With ωB97M-V/C-PCM//B3LYP-D4, we obtain for the aqueous cleavage of the In-P bond of In(OH)2(H2O)-PH2 (a cluster model of InP) by acid hydrolysis with H3O⁺ (3 further explicit waters, etchant at 1 mol/L, hydrolysis) (remark: this method missed its lab check; the change with temperature is unreliable; the metal has fewer neighbors than in many solids, so may react far more easily than its film; the metal may hold too few waters; ωB97M-V's barriers on metals are below measured ones) a log10 of the Eyring rate per bond in s⁻¹ (80 °C, 1 mol/L of etchant) of -0.3 and a log10 of the Eyring rate per bond in s⁻¹ (160 °C, 1 mol/L of etchant) of 2.3.